Ta₆Nb₅ (C2/m), neutral Nb_Ta center (site 1 of 3), 33-atom supercell / HSE06 / density of states within about 0.4 eV of the Fermi energy: 1.125 states/eV per atom
Y6As5Bi (C2/m), neutral O interstitial, 36-atom cell / PBEsol / density of states within about 0.4 eV of the Fermi energy: 0.150 states/eV per atom